DFT results

We ran r2SCAN meta-GGA on ZnSb2 (space group Immm) (in the MgSb2 lattice) and found that its mean distance to the nearest neighbour is 2.956 Å and its mean distance from the Zn site to its 8 nearest neighbours is 3.103 Å.
We ran r2SCAN meta-GGA on BaMn2Sn2 (space group I4/mmm) (+0.75% shear strain between [100] and [001]) and found that its mean distance to the nearest neighbour is 2.963 Å, its shortest distance from Ba to its first shell of neighbours is 3.675 Å and its longest distance from Ba to its first shell of neighbours is 3.810 Å.
We ran r2SCAN meta-GGA on Al3Ni2 (space group Immm) (+2% biaxial strain in the (100) plane, other dimensions held) and found that its mean distance to the nearest neighbour is 2.453 Å, its shortest distance from Al to its first shell of neighbours is 2.446 Å and its longest distance from Al to its first shell of neighbours is 3.186 Å.
When Sr2PtPd (space group Fm-3m) (on the lattice of Ca2PtPd) is calculated with r2SCAN meta-GGA, the mean distance to the nearest neighbour is 3.017 Å and the mean distance from the Sr site to its 8 nearest neighbours is 3.017 Å.
When MoB2 (space group P6_3/mmc) (in the CrB2 lattice) is calculated with r2SCAN meta-GGA, the mean distance to the nearest neighbour is 1.845 Å and the mean distance from the Mo site to its 10 nearest neighbours is 2.191 Å.
When Zr2Ni2GeSi (space group P4mm) (in the Nb2Ni2GeSi lattice) is calculated with r2SCAN meta-GGA, the mean distance to the nearest neighbour is 2.423 Å and the mean distance from the Zr site to its 13 nearest neighbours is 2.902 Å.
When CsHO (space group Cmc2_1) (in the RbHO lattice) is calculated with r2SCAN meta-GGA, the mean distance to the nearest neighbour is 1.591 Å and the mean distance from the Cs site to its 11 nearest neighbours is 2.974 Å.
We ran r2SCAN meta-GGA on TiGeSi (space group P4/mmm) (in the WGeSi lattice) and found that its mean distance to the nearest neighbour is 2.598 Å and its mean distance from the Ti site to its 10 nearest neighbours is 2.666 Å.